Simulation summary

At the Boltzmann equation in PET-MAD, on a structure that the potential relaxed and DFT didn't level, rock-salt RbI in Fm-3m (temperature: 200) shows a mean lattice thermal conductivity at 200 K by the Boltzmann equation in a learned potential of 3.02 W/(m K), a lattice thermal conductivity in its best direction at 200 K by the Boltzmann equation in a learned potential of 3.02 W/(m K), a lattice thermal conductivity in its worst direction at 200 K by the Boltzmann equation in a learned potential of 3.02 W/(m K), a ratio of the best direction's lattice thermal conductivity to the worst's at 200 K by the Boltzmann equation in a learned potential of 1.00, a mean lattice thermal conductivity with one isotope of each element at 200 K by the Boltzmann equation in a learned potential of 3.03 W/(m K) and a mean width of the phonons, as a share of their frequency, at 200 K by the Boltzmann equation in a learned potential of 2.0 %. At the Boltzmann equation in PET-MAD, on a structure that the potential relaxed and DFT didn't level, YAg2BiSe4 in R-3m (temperature: 200) shows a mean lattice thermal conductivity at 200 K by the Boltzmann equation in a learned potential of 0.82 W/(m K), a lattice thermal conductivity in its best direction at 200 K by the Boltzmann equation in a learned potential of 0.95 W/(m K), a lattice thermal conductivity in its worst direction at 200 K by the Boltzmann equation in a learned potential of 0.55 W/(m K), a ratio of the best direction's lattice thermal conductivity to the worst's at 200 K by the Boltzmann equation in a learned potential of 1.75, a mean lattice thermal conductivity with one isotope of each element at 200 K by the Boltzmann equation in a learned potential of 0.82 W/(m K) and a mean width of the phonons, as a share of their frequency, at 200 K by the Boltzmann equation in a learned potential of 7.4 %.